crystal & space group & system & method & remark & result & measured \\
\hline
BMn$_{3}$Si & Pm$\bar{3}$m, cubic & - & PBEsol+DMFT at 600 K with a fixed double counting, paramagnetic & - & gap in the paramagnetic DMFT spectral function 0.0 eV; equal-time local moment from DMFT 2.94 μ_B; local magnetic moment at long times in dynamical mean-field theory 2.46 μ_B & - \\
Cl$_{4}$MnRb$_{2}$ & I4/mmm, tetragonal & - & r2SCAN+U+rVV10 & - & maximum local magnetic moment 4.45 μ_B; μ$_{0M}$ 0.00 T; magnetic energy difference ΔE = E$_{other}$ − E$_{FM}$ (lowest-energy other order) -33 meV per magnetic atom & ordered moment = 4.4 μB (tetragonal, for Mn, 4.2 K) \\
Fe2Al9 & P21/c & (111) surface & r2SCAN & - & electron work function 4.11 eV & - \\
Ca$_{4}$Fe$_{8}$MgO$_{17}$ & C2, monoclinic & - & r2SCAN+U & - & ρ$_{calc}$ 4.28 g/cc; E$_{compound}$ − E$_{competing}$ phases 16 meV atom⁻¹ & - \\
O$_{5}$RuSr$_{3}$ & C2/c, monoclinic & - & r2SCAN & - & magnetization M 0.00 Bohr magnetons per atom & - \\
Sr4ScO5 & P-3m1 & - & r2SCAN & the magnetic order is undecided & maximum local magnetic moment 0.16 μ_B; μ$_{0M}$ 0.00 T; unsigned degree of spin polarisation at E$_{F}$ 0.00 %; magnetic energy difference ΔE = E$_{other}$ − E$_{FM}$ (lowest-energy other order) -2 meV per magnetic atom & - \\
double perovskite Cl$_{6}$Cs$_{2}$InSb & - & - & r2SCAN & - & bulk modulus K 18 GPa & - \\
TiCo2Be & P4/mmm & (102) surface & r2SCAN & - & surface energy σ 2.61 J m⁻² & - \\
NiTe (001) & P4/nmm, tetragonal & - & r2SCAN+rVV10 & - & electron work function 4.75 eV & - \\
Sc4MgSi2 & P4/mmm & - & r2SCAN & - & magnetization M 0.00 Bohr magnetons per atom & - \\
Au$_{2}$F$_{3}$Ta & Cm, monoclinic & - & r2SCAN & the magnetic order is undecided & maximum local magnetic moment 0.16 μ_B; μ$_{0M}$ 0.02 T; unsigned degree of spin polarisation at E$_{F}$ 19 % & - \\
Cu$_{4}$GeO$_{6}$ & C222, orthorhombic & - & r2SCAN+U+rVV10 & - & V/N 11.2 Å3/atom & - \\